DFT results

According to DFT-LDA, a nanosheet of MnBi2Se2Te2 (R-3m) (thickness 1 layer) has an E_vac − E_VBM of 4.85 eV.